DFT results

formula & symmetry & system & functional & remark & result \\
\hline
monoclinic magnesium copper gold germanide (Mg8Cu5AuGe2) & C2/m, No. 12 & external pressure of 4 GPa & BEEF-vdW & - & density of states N(E) averaged over approximately EF ± 0.4 eV 0.282 states/eV per atom \\
monoclinic ordered Si1.5Ge0.5C & Cm, No. 8 & +1.5% biaxial strain parallel to (001) & LDA & - & density of states N(E) averaged over approximately EF ± 0.4 eV 0.137 states/eV per atom; energy relative to the unstrained structure 5.016 meV atom⁻¹; direction-averaged in-plane stress σip (positive for tension) 4.038 GPa \\
triclinic palladium platinum silicide (PdPt3Si4) & P-1, No. 2 & - & HSE06 & - & density of states N(E) averaged over approximately EF ± 0.4 eV 0.200 states/eV per atom \\
rhombohedral Si7C5Ge2 & R3m, No. 160 & external pressure of 1 GPa & rVV10 & - & density of states N(E) averaged over approximately EF ± 0.4 eV 0.198 states/eV per atom \\
NbTa5Mo6 & Immm & at 9 GPa & HSE12s & - & density of states N(E) averaged over approximately EF ± 0.4 eV 0.619 states/eV per atom \\
rhombohedral Ti2Al3Ru3 intermetallic & R-3m, No. 166 & - & r2SCAN & - & density of states N(E) averaged over approximately EF ± 0.4 eV 0.773 states/eV per atom; G_Hill 69.51 GPa; VRH-averaged elastic modulus E 183.5 GPa; c11 278.1 GPa; c12 124.3 GPa; c13 101.5 GPa \\
tetragonal rubidium nickel oxide (Rb3NiO2) & P4_2/mnm, No. 136 & +2.25% [110] uniaxial strain & PBEsol & - & density of states N(E) averaged over approximately EF ± 0.4 eV 0.469 states/eV per atom; electron spin polarization in an energy window around EF -98.00 %; largest on-site spin moment 0.755 μ_B; energy relative to the unstrained structure 1.977 meV atom⁻¹; uniaxial stress (tension positive) 1.194 GPa \\
orthorhombic Mo3RuIrPt intermetallic & Amm2, No. 38 & +2.4% strain along [001], no Poisson relaxation & LDA & - & density of states N(E) averaged over approximately EF ± 0.4 eV 0.825 states/eV per atom \\
hexagonal Sc3As2Se & P6_3/mmc, No. 194 & +3% strain along [0001], no Poisson relaxation & mBEEF & - & density of states N(E) averaged over approximately EF ± 0.4 eV 0.346 states/eV per atom \\
monoclinic magnesium ruthenium oxide (Mg2Ru3O8) & C2/m, No. 12 & - & LDA & - & density of states N(E) averaged over approximately EF ± 0.4 eV 0.765 states/eV per atom; electron spin polarization in an energy window around EF -4.10 %; largest on-site spin moment 0.220 μ_B \\
monoclinic Ag3Rh3Ir6Al4 intermetallic & Cm, No. 8 & external pressure of 2 GPa & r2SCAN+SOC & - & density of states N(E) averaged over approximately EF ± 0.4 eV 0.780 states/eV per atom \\
cubic Cu2Sn3Pb intermetallic & Pn-3m, No. 224 & - & PBEsol & doubtful & density of states N(E) averaged over approximately EF ± 0.4 eV 0.527 states/eV per atom \\
rhombohedral barium cobalt nickel oxide (BaCoNi3O8) & R-3m, No. 166 & using the CaCoNi3O8 cell parameters & PBEsol & - & density of states N(E) averaged over approximately EF ± 0.4 eV 0.560 states/eV per atom; electron spin polarization in an energy window around EF 34.59 %; G_Hill 44.26 GPa; VRH-averaged elastic modulus E 121.9 GPa; c11 297.6 GPa; c12 147.7 GPa \\
monoclinic yttrium iron cobalt germanide (Y2FeCoGe4) & C2, No. 5 & - & r2SCAN & - & density of states N(E) averaged over approximately EF ± 0.4 eV 0.680 states/eV per atom \\
trigonal sodium strontium tantalum oxide (NaSr3Ta2O9) & P-3m1, No. 164 & - & PBEsol & - & density of states N(E) averaged over approximately EF ± 0.4 eV 0.573 states/eV per atom \\
hcp Si & - & - & LDA & - & density of states N(E) averaged over approximately EF ± 0.4 eV 0.410 states/eV per atom; relative energy E_rel (reference: Pm-3m structure) 151.0 meV atom⁻¹ \\
monoclinic InSbSe4 & P2/m, No. 10 & - & EV93 & - & density of states N(E) averaged over approximately EF ± 0.4 eV 0.525 states/eV per atom \\
Ti2NbMoCo4Al4 & Cm & - & vdW-DF-C09 & - & density of states N(E) averaged over approximately EF ± 0.4 eV 0.699 states/eV per atom \\
trigonal Hf3SnS5Te3 & P3m1, No. 156 & - & r2SCAN+rVV10 & - & density of states N(E) averaged over approximately EF ± 0.4 eV 0.209 states/eV per atom \\
BaAu4Se3 & Cmcm & - & optPBE-vdW & - & density of states N(E) averaged over approximately EF ± 0.4 eV 0.243 states/eV per atom \\
triclinic C8H8O2Te2 & P-1, No. 2 & external pressure of 1.5 GPa & r2SCAN+D3(BJ)-ATM+SOC & - & density of states N(E) averaged over approximately EF ± 0.4 eV 0.086 states/eV per atom \\
orthorhombic ZrPt6Ag intermetallic & Cmmm, No. 65 & ordered variant in Cmmm & PBEsol & - & density of states N(E) averaged over approximately EF ± 0.4 eV 0.810 states/eV per atom; ΔE relative to the P4/mmm configuration 33.60 meV atom⁻¹ \\
tetragonal Fe7InCN & P4/nmm, No. 129 & - & SCAN+rVV10 & - & density of states N(E) averaged over approximately EF ± 0.4 eV 0.676 states/eV per atom; electron spin polarization in an energy window around EF -59.89 %; largest on-site spin moment 3.159 μ_B \\
orthorhombic Ir2AgRh3Ni2Al8 & Amm2, No. 38 & - & TM & - & density of states N(E) averaged over approximately EF ± 0.4 eV 0.397 states/eV per atom \\
hexagonal PtCu15 intermetallic & P-6m2, No. 187 & - & r2SCAN & - & density of states N(E) averaged over approximately EF ± 0.4 eV 0.340 states/eV per atom \\
monoclinic Ti2Ni2SiGe & P2_1/m, No. 11 & external pressure of 12 GPa & HSE06 & doubtful: the average over energy may be far from the value at the Fermi level itself, and can even change the other way & density of states N(E) averaged over approximately EF ± 0.4 eV 0.201 states/eV per atom \\
tetragonal uranium rhodium germanide (URh2Ge2) & I4/mmm, No. 139 & +0.8% [100] uniaxial strain & LDA & - & density of states N(E) averaged over approximately EF ± 0.4 eV 1.645 states/eV per atom; largest on-site spin moment 1.784 μ_B; energy relative to the unstrained structure 0.553 meV atom⁻¹; uniaxial stress (tension positive) 1.098 GPa \\
orthorhombic TaPb2 intermetallic & Fddd, No. 70 & +1% [010] uniaxial strain & vdW-DF2 & - & density of states N(E) averaged over approximately EF ± 0.4 eV 0.563 states/eV per atom \\
W2Mo2CrN5 & P3m1 & at 10 GPa & r2SCAN & - & density of states N(E) averaged over approximately EF ± 0.4 eV 0.623 states/eV per atom \\
triclinic CrAg4 intermetallic & P-1, No. 2 & - & BEEF-vdW & - & density of states N(E) averaged over approximately EF ± 0.4 eV 0.404 states/eV per atom; largest on-site spin moment 3.825 μ_B \\
orthorhombic molybdenum vanadium sulfide (Mo3VS8) & Pmm2, No. 25 & - & r2SCAN+rVV10 & - & density of states N(E) averaged over approximately EF ± 0.4 eV 0.268 states/eV per atom; G_Hill 37.74 GPa; VRH-averaged elastic modulus E 92.97 GPa; ν_VRH 0.232 \\
orthorhombic NbPd6Cu intermetallic & Amm2, No. 38 & - & PBEsol & - & density of states N(E) averaged over approximately EF ± 0.4 eV 0.757 states/eV per atom \\